Computed values

When Ti3TaAl4 (C2/m) is calculated with HISS, the volume is 16.1 Å³ per atom.

When monoclinic Na2MgZrTe4 (P2/m) is calculated with LDA, the volume is 27.3 Å³ per atom.

We ran PBEsol on cubic HfNb2O7 (Pa-3) (remark: without LO-TO splitting) and found that its highest zone-center phonon is 984 cm⁻¹.

We ran LDA on Y3LuO6 (P3m1) and found that its electron effective mass is 0.79 electron masses.

When trigonal YPd2ZnGa2 (P-3m1) is calculated with PBEsol (remark: without LO-TO splitting), the highest zone-center phonon is 216 cm⁻¹.

When rhombohedral ordered Si0.25Ge0.75 (R3m) (biaxially strained by +3% in the (0001) plane) is calculated with r2SCAN, the energy relative to the unstrained cell is 22.28 meV/atom and the mean in-plane stress, positive in tension is 5.079 GPa.

When trigonal PbCdSe2 (P3m1) is calculated with mTASK, the electron effective mass is 0.42 electron masses.

We ran B3LYP on MgCu2SnSe4 (I-4) (+3% shear strain between [110] and [001]) and found that its computed band gap is 1.21 eV.